DFT results

At the anisotropic Eliashberg theory in r²SCAN level, Al₄Ca₃Si₆ (P3̄m1) shows a superconducting temperature by anisotropic Eliashberg theory in r2SCAN of 0.9 K.
According to anisotropic Eliashberg theory in r²SCAN, PtNaGe₃ (I4mm) has a superconducting temperature by anisotropic Eliashberg theory in r2SCAN of 5.0 K.
At the anisotropic Eliashberg theory in r²SCAN level, Zr3Al (Pm-3m) shows a superconducting temperature by anisotropic Eliashberg theory in r2SCAN of 0.7 K. Experiment gives it a superconducting temperature of 0.73 K.
At the anisotropic Eliashberg theory in r²SCAN level, L12 In₃Y shows a superconducting temperature by anisotropic Eliashberg theory in r2SCAN of 1.0 K. Experiment gives In3Y (Pm-3m) a superconducting temperature of 0.78 K (L1_2).
At the anisotropic Eliashberg theory in r²SCAN level, Ba3O2Cl (P-3m1) shows a superconducting temperature by anisotropic Eliashberg theory in r2SCAN of 1.1 K.
At the anisotropic Eliashberg theory in r²SCAN level, D022 hafnium trialuminide shows a superconducting temperature by anisotropic Eliashberg theory in r2SCAN of 0.0 K.
At the anisotropic Eliashberg theory in r²SCAN level, Cd₂Hg (I4/mmm) shows a superconducting temperature by anisotropic Eliashberg theory in r2SCAN of 1.8 K.
According to anisotropic Eliashberg theory in r²SCAN, ordered Hf₀.₅Zr₂.₅Zn₂ (P4mm) has a superconducting temperature by anisotropic Eliashberg theory in r2SCAN of 0.1 K.
According to anisotropic Eliashberg theory in r²SCAN, Co₂Pr₅B₆ (R3̄m) has a superconducting temperature by anisotropic Eliashberg theory in r2SCAN of 0.0 K.
According to anisotropic Eliashberg theory in r²SCAN, Ba2AuIn5 (Amm2) has a superconducting temperature by anisotropic Eliashberg theory in r2SCAN of 0.5 K.
According to anisotropic Eliashberg theory in r²SCAN, Zr₃InN₂ (P6₃/mmc) has a superconducting temperature by anisotropic Eliashberg theory in r2SCAN of 7.3 K.
According to anisotropic Eliashberg theory in r²SCAN, Pt₇TmSb₂ (I4/mmm) has a superconducting temperature by anisotropic Eliashberg theory in r2SCAN of 0.0 K.
At the anisotropic Eliashberg theory in r²SCAN level, Lu₂NS (P6₃/mmc) shows a superconducting temperature by anisotropic Eliashberg theory in r2SCAN of 2.9 K.
According to anisotropic Eliashberg theory in r²SCAN, Ag3Ga (P-6m2) has a superconducting temperature by anisotropic Eliashberg theory in r2SCAN of 0.6 K.
At the anisotropic Eliashberg theory in r²SCAN level, TmPt7Sn2 (I4/mmm) shows a superconducting temperature by anisotropic Eliashberg theory in r2SCAN of 0.0 K.
At the anisotropic Eliashberg theory in r²SCAN level, BiThTe (P4/nmm) shows a superconducting temperature by anisotropic Eliashberg theory in r2SCAN of 0.0 K.
At the anisotropic Eliashberg theory in r²SCAN level, Hf4ZrC5 (I4/m) shows a superconducting temperature by anisotropic Eliashberg theory in r2SCAN of 0.0 K.
At the anisotropic Eliashberg theory in r²SCAN level, Sn₂Ti (Fddd) shows a superconducting temperature by anisotropic Eliashberg theory in r2SCAN of 3.7 K.
According to anisotropic Eliashberg theory in r²SCAN, Sc₆GeSe₅ (C2/m) has a superconducting temperature by anisotropic Eliashberg theory in r2SCAN of 0.2 K.
According to anisotropic Eliashberg theory in r²SCAN, Ba₃NaO₂ (P2₁/m) (remark: relaxed again into space group Cmcm) has a superconducting temperature by anisotropic Eliashberg theory in r2SCAN of 0.0 K.
At the anisotropic Eliashberg theory in r²SCAN level, rock-salt lanthanum monoxide (Fm3̄m) shows a superconducting temperature by anisotropic Eliashberg theory in r2SCAN of 12.6 K.
At the anisotropic Eliashberg theory in r²SCAN level, hexagonal tungsten carbide (P6̄m2) shows a superconducting temperature by anisotropic Eliashberg theory in r2SCAN of 0.0 K. Experiment gives WC (fcc, Fm-3m) a superconducting temperature of 10 K.
At the anisotropic Eliashberg theory in r²SCAN level, Ga₄CuPd₃ (R3) shows a superconducting temperature by anisotropic Eliashberg theory in r2SCAN of 0.0 K.
According to anisotropic Eliashberg theory in r²SCAN, Sc3Ni2Zn3 (P-62m) has a superconducting temperature by anisotropic Eliashberg theory in r2SCAN of 3.2 K.
At the anisotropic Eliashberg theory in r²SCAN level, Ga₃CoYGe (Cmcm) shows a superconducting temperature by anisotropic Eliashberg theory in r2SCAN of 0.0 K.
According to anisotropic Eliashberg theory in r²SCAN, Tm3Os (Pnma) has a superconducting temperature by anisotropic Eliashberg theory in r2SCAN of 0.2 K.
At the anisotropic Eliashberg theory in r²SCAN level, TmZr2Pb (Cmcm) shows a superconducting temperature by anisotropic Eliashberg theory in r2SCAN of 0.0 K.
At the anisotropic Eliashberg theory in r²SCAN level, Sn₃Ga₂Sm₃ (Cmcm) shows a superconducting temperature by anisotropic Eliashberg theory in r2SCAN of 0.0 K.
At the anisotropic Eliashberg theory in r²SCAN level, InAg₂Y₆ (Immm) shows a superconducting temperature by anisotropic Eliashberg theory in r2SCAN of 0.9 K.
According to anisotropic Eliashberg theory in r²SCAN, ZnNi₄La₂Si₃ (P4̄m2) has a superconducting temperature by anisotropic Eliashberg theory in r2SCAN of 0.6 K.
According to anisotropic Eliashberg theory in r²SCAN, CaNiBN (P4/nmm) has a superconducting temperature by anisotropic Eliashberg theory in r2SCAN of 0.7 K. Measurements on CaNiBN (P4/nmm) find a superconducting temperature of 2.2 K (synthesized at high pressure).
At the anisotropic Eliashberg theory in r²SCAN level, anti-CdI2-type Ti2O (P-3m1) shows a superconducting temperature by anisotropic Eliashberg theory in r2SCAN of 0.0 K.